Compound & Case & Method & Remark & Result \\
\hline
Mg-substituted wurtzite ZnO (25% of all cation sites) with neighboring c-plane cation layers filled one by one & variable-cell relaxation to zero stress, Zn₃₆Mg₁₂O₄₈ supercell, single-domain state & hybrid DFT (HSE06) & the same calculation in r2SCAN+rVV10 missed its lab check & piezo coefficient d33 11.6 pm/V; piezo coefficient d31 -5.3 pm/V; piezo coefficient d15 -9.4 pm/V; d33,f of a substrate-clamped film along the c axis 6.38 pm/V \\
Lu-substituted wurtzite GaN (8.33% cation-site substitution) & σ = 0, monodomain, single SQS configuration, Ga₄₄Lu₄N₄₈ & DFT-LDA & the same calculation in r2SCAN+rVV10 missed its lab check & piezo coefficient d33 4.4 pm/V; piezo coefficient d31 -2.1 pm/V; piezo coefficient d15 -3.5 pm/V; d33,f of a substrate-clamped film along the c axis 3.03 pm/V \\
polar orthorhombic (Pca21) Hf0.5Zr0.5O2 with La on 12.5% of the cation sites and Nb on 12.5% of the cation sites & stress-free, one quasi-random Hf12Zr12La4Nb4O64 cell, single domain, axis 1 the long one and 3 along the polarization as counted from fluorite & DFT-LDA & not checked against measurements; uncertain, as one strain is very soft; linear only in small strains & piezo coefficient d33 -9.4 pm/V; piezo coefficient d31 -3.5 pm/V; piezo coefficient d32 0.0 pm/V; piezo coefficient d15 -3.3 pm/V; piezo coefficient d24 11.7 pm/V \\
Ga-substituted wurtzite AlN (66.7% cation-site substitution) & σ = 0, monodomain, single SQS configuration, Ga₃₂Al₁₆N₄₈ & DFT-LDA & the same calculation in r2SCAN+rVV10 missed its lab check & piezo coefficient d33 3.4 pm/V; piezo coefficient d31 -1.7 pm/V; piezo coefficient d15 -3.5 pm/V; d33,f of a substrate-clamped film along the c axis 2.51 pm/V \\
polar orthorhombic HfO₂ (space group Pca2_1) with 6.25% of the cations replaced by In and 6.25% by Nb & zero stress, single Hf₂₈In₂Nb₂O₆₄ SQS, single domain, axis 1 ∥ long axis, axis 3 ∥ P (fluorite reference) & r2SCAN+rVV10 & not checked against measurements & piezo coefficient d33 -2.0 pm/V; piezo coefficient d31 -3.6 pm/V; piezo coefficient d32 -1.6 pm/V; piezo coefficient d15 -2.9 pm/V; piezo coefficient d24 6.9 pm/V; d33,f of a substrate-clamped film along the c axis -3.62 pm/V \\
wurtzite AlN with In on 4.17% of the cation sites and Gd on 4.17% of the cation sites & stress-free, one quasi-random Al44In2Gd2N48 cell, single domain & DFT-LDA & the same calculation in r2SCAN+rVV10 missed its lab check & piezo coefficient d33 6.8 pm/V; piezo coefficient d31 -2.9 pm/V; piezo coefficient d15 -3.7 pm/V; d33,f of a substrate-clamped film along the c axis 4.83 pm/V \\
Mg-Si co-doped wurtzite GaN with 16.7% Mg and 16.7% Si on the cation sites & σ = 0, monodomain, single SQS configuration, Ga₃₂Mg₈Si₈N₄₈ & DFT-LDA & the same calculation in r2SCAN+rVV10 missed its lab check & piezo coefficient d33 3.7 pm/V; piezo coefficient d31 -1.8 pm/V; piezo coefficient d15 -3.6 pm/V; d33,f of a substrate-clamped film along the c axis 2.69 pm/V \\
polar orthorhombic (space group No. 29) HfO₂ co-substituted with Gd (6.25% of cation sites) and Ti (3.12% of cation sites) plus compensating O-site vacancies (1.56% of O sites) & zero stress, single Hf₂₉Gd₂TiO₆₃ SQS, single domain, axis 1 ∥ long axis, axis 3 ∥ P (fluorite reference) & DFT (r2SCAN) & not checked against measurements & piezo coefficient d33 -1.2 pm/V; piezo coefficient d31 -4.9 pm/V; piezo coefficient d32 -1.6 pm/V; piezo coefficient d15 -3.6 pm/V; piezo coefficient d24 7.7 pm/V; d33,f of a substrate-clamped film along the c axis -3.05 pm/V \\
Mg-W co-doped wurtzite AlN with 37.5% Mg and 12.5% W on the cation sites & σ = 0, monodomain, single SQS configuration, Al₂₄Mg₁₈W₆N₄₈ & hybrid DFT (HSE06) & the same calculation in r2SCAN+rVV10 missed its lab check & piezo coefficient d33 23.6 pm/V; piezo coefficient d31 -7.0 pm/V; piezo coefficient d15 -2.8 pm/V; d33,f of a substrate-clamped film along the c axis 14.84 pm/V \\
Eu-doped polar orthorhombic Hf₀.₅Zr₀.₅O₂ (Pca2₁) with Eu on 6.25% of cation sites and charge-compensating vacancies on 1.56% of O sites & zero stress, single Hf₁₅Zr₁₅Eu₂O₆₃ SQS, single domain, axis 1 ∥ long axis, axis 3 ∥ P (fluorite reference) & DFT (r2SCAN) & not checked against measurements & piezo coefficient d33 -2.0 pm/V; piezo coefficient d31 -3.1 pm/V; piezo coefficient d32 -2.6 pm/V; piezo coefficient d15 -3.5 pm/V; piezo coefficient d24 7.6 pm/V; d33,f of a substrate-clamped film along the c axis -3.72 pm/V \\
polar orthorhombic (Pca21) ZrO2 with Nb on 12.5% of the cation sites and compensating vacancies on 3.12% of the cation sites & stress-free, one quasi-random Zr27Nb4O64 cell, single domain, axis 1 the long one and 3 along the polarization as counted from fluorite & DFT (PBEsol) & not checked against measurements & piezo coefficient d33 -4.6 pm/V; piezo coefficient d31 -6.3 pm/V; piezo coefficient d32 -5.6 pm/V; piezo coefficient d15 -5.0 pm/V; piezo coefficient d24 6.0 pm/V; d33,f of a substrate-clamped film along the c axis -7.70 pm/V \\
V- and N-doped o-Hf₀.₅Zr₀.₅O₂ (Pca2₁), V on 12.5% of cation sites and N on 6.25% of anion sites & zero stress, single Hf₁₄Zr₁₄V₄O₆₀N₄ SQS, single domain, axis 1 ∥ long axis, axis 3 ∥ P (fluorite reference) & hybrid DFT (HSE06) & not checked against measurements; the polar phase is strongly distorted; uncertain, as one strain is very soft & piezo coefficient d33 -5.6 pm/V; piezo coefficient d31 -16.6 pm/V; piezo coefficient d32 2.8 pm/V; piezo coefficient d15 -20.4 pm/V; piezo coefficient d24 5.5 pm/V \\
polar orthorhombic (space group No. 29) Hf₀.₅Zr₀.₅O₂ co-substituted with Gd (12.5% of cation sites) and Ti (6.25% of cation sites) plus compensating O-site vacancies (3.12% of O sites) & zero stress, single Hf₁₃Zr₁₃Gd₄Ti₂O₆₂ SQS, single domain, axis 1 ∥ long axis, axis 3 ∥ P (fluorite reference) & hybrid DFT (HSE06) & not checked against measurements; the polar phase is strongly distorted & piezo coefficient d33 -0.8 pm/V; piezo coefficient d31 -2.0 pm/V; piezo coefficient d32 -0.5 pm/V; piezo coefficient d15 0.4 pm/V; piezo coefficient d24 8.8 pm/V; d33,f of a substrate-clamped film along the c axis -1.52 pm/V \\
polar orthorhombic (Pca21) HfO2 with Sn on 6.25% of the cation sites and uncompensated vacancies on 1.56% of the O sites & stress-free, one quasi-random Hf30Sn2O63 cell, single domain, axis 1 the long one and 3 along the polarization as counted from fluorite & DFT (r2SCAN) & not checked against measurements & piezo coefficient d33 -1.4 pm/V; piezo coefficient d31 -5.5 pm/V; piezo coefficient d32 -2.0 pm/V; piezo coefficient d15 -4.6 pm/V; piezo coefficient d24 6.2 pm/V; d33,f of a substrate-clamped film along the c axis -3.35 pm/V \\
B-substituted wurtzite AlN (8.33% of all cation sites) with neighboring c-plane cation layers filled one by one & variable-cell relaxation to zero stress, Al₄₄B₄N₄₈ supercell, single-domain state & DFT-LDA & the same calculation in r2SCAN+rVV10 missed its lab check & piezo coefficient d33 5.8 pm/V; piezo coefficient d31 -2.4 pm/V; piezo coefficient d15 -2.7 pm/V; d33,f of a substrate-clamped film along the c axis 4.31 pm/V \\
wurtzite GaN with Mg on 4.17% of the cation sites and O on 4.17% of the anion sites & stress-free, one quasi-random Ga46Mg2N46O2 cell, single domain & DFT-LDA & the same calculation in r2SCAN+rVV10 missed its lab check & piezo coefficient d33 3.0 pm/V; piezo coefficient d31 -1.6 pm/V; piezo coefficient d15 -3.6 pm/V; d33,f of a substrate-clamped film along the c axis 2.21 pm/V \\
wurtzite Al0.75Sc0.25N with Mg on 2.08% of the cation sites and Hf on 2.08% of the cation sites & stress-free, one quasi-random Al34Sc12HfMgN48 cell, single domain & hybrid DFT (HSE06) & the same calculation in r2SCAN+rVV10 missed its lab check & piezo coefficient d33 15.9 pm/V; piezo coefficient d31 -5.8 pm/V; piezo coefficient d15 -2.6 pm/V; d33,f of a substrate-clamped film along the c axis 9.54 pm/V \\
polar orthorhombic (Pca21) HfO2 with uncompensated vacancies on 1.56% of the O sites & stress-free, Hf32O63 cell, single domain, axis 1 the long one and 3 along the polarization as counted from fluorite & r2SCAN+rVV10 & not checked against measurements & piezo coefficient d33 -2.6 pm/V; piezo coefficient d31 -2.2 pm/V; piezo coefficient d32 -1.8 pm/V; piezo coefficient d15 -2.2 pm/V; piezo coefficient d24 6.4 pm/V; d33,f of a substrate-clamped film along the c axis -3.88 pm/V \\
Gd-substituted wurtzite Al₀.₈₃Sc₀.₁₇N (2.08% cation-site substitution) & σ = 0, monodomain, single SQS configuration, Al₃₉Sc₈GdN₄₈ & DFT (PBEsol) & the same calculation in r2SCAN+rVV10 missed its lab check & piezo coefficient d33 12.6 pm/V; piezo coefficient d31 -4.9 pm/V; piezo coefficient d15 -3.5 pm/V; d33,f of a substrate-clamped film along the c axis 7.89 pm/V \\
La- and Cl-doped o-ZrO₂ (Pca2₁), La on 3.12% of cation sites and Cl on 1.56% of anion sites & zero stress, single Zr₃₁LaO₆₃Cl SQS, single domain, axis 1 ∥ long axis, axis 3 ∥ P (fluorite reference) & hybrid DFT (HSE06) & not checked against measurements & piezo coefficient d33 -1.8 pm/V; piezo coefficient d31 -5.6 pm/V; piezo coefficient d32 -2.5 pm/V; piezo coefficient d15 -5.2 pm/V; piezo coefficient d24 6.6 pm/V; d33,f of a substrate-clamped film along the c axis -3.94 pm/V \\
polar orthorhombic Hf₀.₅Zr₀.₅O₂ (space group Pca2_1) with 3.12% of the cations replaced by La and 3.12% by Ta & zero stress, single Hf₁₅Zr₁₅LaTaO₆₄ SQS, single domain, axis 1 ∥ long axis, axis 3 ∥ P (fluorite reference) & DFT (PBEsol) & not checked against measurements & piezo coefficient d33 -2.6 pm/V; piezo coefficient d31 -3.3 pm/V; piezo coefficient d32 -2.1 pm/V; piezo coefficient d15 -3.1 pm/V; piezo coefficient d24 9.0 pm/V; d33,f of a substrate-clamped film along the c axis -4.31 pm/V \\
Fe-doped polar orthorhombic Hf₀.₅Zr₀.₅O₂ (Pca2₁) with Fe on 12.5% of cation sites and charge-compensating vacancies on 3.12% of O sites & zero stress, single Hf₁₄Zr₁₄Fe₄O₆₂ SQS, single domain, axis 1 ∥ long axis, axis 3 ∥ P (fluorite reference) & DFT (r2SCAN) & not checked against measurements & piezo coefficient d33 -2.0 pm/V; piezo coefficient d31 -5.1 pm/V; piezo coefficient d32 -2.3 pm/V; piezo coefficient d15 -4.1 pm/V; piezo coefficient d24 5.7 pm/V; d33,f of a substrate-clamped film along the c axis -3.93 pm/V \\
polar orthorhombic (Pca21) ZrO2 with Gd on 3.12% of the cation sites and Nb on 3.12% of the cation sites & stress-free, one quasi-random Zr30GdNbO64 cell, single domain, axis 1 the long one and 3 along the polarization as counted from fluorite & DFT (PBEsol) & not checked against measurements & piezo coefficient d33 -2.6 pm/V; piezo coefficient d31 -2.9 pm/V; piezo coefficient d32 -3.0 pm/V; piezo coefficient d15 -3.3 pm/V; piezo coefficient d24 10.2 pm/V; d33,f of a substrate-clamped film along the c axis -4.56 pm/V \\
polar orthorhombic (Pca21) HfO₂ with Zr on 25% of the cation sites & zero stress, single Hf₂₄Zr₈O₆₄ SQS, single domain, axis 1 ∥ long axis, axis 3 ∥ P (fluorite reference) & hybrid DFT (HSE06) & not checked against measurements & piezo coefficient d33 -1.7 pm/V; piezo coefficient d31 -3.8 pm/V; piezo coefficient d32 -1.7 pm/V; piezo coefficient d15 -3.4 pm/V; piezo coefficient d24 5.8 pm/V; d33,f of a substrate-clamped film along the c axis -3.21 pm/V \\
polar orthorhombic (Pca21) Hf0.75Zr0.25O2 with uncompensated vacancies on 3.12% of the O sites & stress-free, one quasi-random Hf24Zr8O62 cell, single domain, axis 1 the long one and 3 along the polarization as counted from fluorite & DFT (r2SCAN) & not checked against measurements & piezo coefficient d33 -2.9 pm/V; piezo coefficient d31 -3.0 pm/V; piezo coefficient d32 -1.8 pm/V; piezo coefficient d15 -2.9 pm/V; piezo coefficient d24 6.9 pm/V; d33,f of a substrate-clamped film along the c axis -4.38 pm/V \\
polar orthorhombic (space group No. 29) ZrO₂ co-substituted with Ga (6.25% of cation sites) and Sc (6.25% of cation sites) plus compensating O-site vacancies (3.12% of O sites) & zero stress, single Zr₂₈Ga₂Sc₂O₆₂ SQS, single domain, axis 1 ∥ long axis, axis 3 ∥ P (fluorite reference) & r2SCAN+rVV10 & not checked against measurements; the polar phase is strongly distorted; uncertain, as one strain is very soft; functionals disagree widely & piezo coefficient d33 -3.7 pm/V \\
wurtzite Al₀.₆₇Sc₀.₃₃N with 12.5% Mg on the cation sublattice compensated by V_N on 4.17% of N sites & σ = 0, monodomain, single SQS configuration, Al₂₆Sc₁₆Mg₆N₄₆ & r2SCAN+rVV10 & this method missed its lab check & piezo coefficient d33 38.0 pm/V; piezo coefficient d31 -13.0 pm/V; piezo coefficient d15 -2.5 pm/V; d33,f of a substrate-clamped film along the c axis 18.17 pm/V \\
Ga-Gd co-doped wurtzite AlN with 16.7% Ga and 16.7% Gd on the cation sites & σ = 0, monodomain, single SQS configuration, Al₃₂Ga₈Gd₈N₄₈ & DFT-LDA & the same calculation in r2SCAN+rVV10 missed its lab check & piezo coefficient d33 8.6 pm/V; piezo coefficient d31 -3.8 pm/V; piezo coefficient d15 -5.1 pm/V; d33,f of a substrate-clamped film along the c axis 5.58 pm/V \\
Nb- and N-doped o-ZrO₂ (Pca2₁), Nb on 12.5% of cation sites and N on 6.25% of anion sites & zero stress, single Zr₂₈Nb₄O₆₀N₄ SQS, single domain, axis 1 ∥ long axis, axis 3 ∥ P (fluorite reference) & DFT-LDA & not checked against measurements & piezo coefficient d33 -2.5 pm/V; piezo coefficient d31 -1.5 pm/V; piezo coefficient d32 -2.9 pm/V; piezo coefficient d15 -3.1 pm/V; piezo coefficient d24 9.8 pm/V; d33,f of a substrate-clamped film along the c axis -4.08 pm/V \\
Y- and H-doped o-Hf₀.₅Zr₀.₅O₂ (Pca2₁), Y on 3.12% of cation sites and H on 1.56% of anion sites & zero stress, single Zr₁₆Hf₁₅YO₆₃H SQS, single domain, axis 1 ∥ long axis, axis 3 ∥ P (fluorite reference) & DFT (r2SCAN) & not checked against measurements & piezo coefficient d33 -1.7 pm/V; piezo coefficient d31 -3.5 pm/V; piezo coefficient d32 -2.3 pm/V; piezo coefficient d15 -3.2 pm/V; piezo coefficient d24 7.4 pm/V; d33,f of a substrate-clamped film along the c axis -3.44 pm/V \\
Nd-substituted wurtzite GaN (8.33% cation-site substitution) & σ = 0, monodomain, single SQS configuration, Ga₄₄Nd₄N₄₈ & hybrid DFT (HSE06) & the same calculation in r2SCAN+rVV10 missed its lab check & piezo coefficient d33 4.1 pm/V; piezo coefficient d31 -2.0 pm/V; piezo coefficient d15 -3.6 pm/V; d33,f of a substrate-clamped film along the c axis 2.87 pm/V \\
polar orthorhombic (space group No. 29) HfO₂ co-substituted with Y (3.12% of cation sites) and Sc (3.12% of cation sites) plus compensating O-site vacancies (1.56% of O sites) & zero stress, single Hf₃₀YScO₆₃ SQS, single domain, axis 1 ∥ long axis, axis 3 ∥ P (fluorite reference) & DFT (PBEsol) & not checked against measurements & piezo coefficient d33 -1.9 pm/V; piezo coefficient d31 -2.3 pm/V; piezo coefficient d32 -1.8 pm/V; piezo coefficient d15 -2.3 pm/V; piezo coefficient d24 7.8 pm/V; d33,f of a substrate-clamped film along the c axis -3.18 pm/V \\